Computed values

Q: What does r²SCAN+rVV10 give for C13H16O3 (space group P21)?
A: The formation energy is -0.23 eV/atom.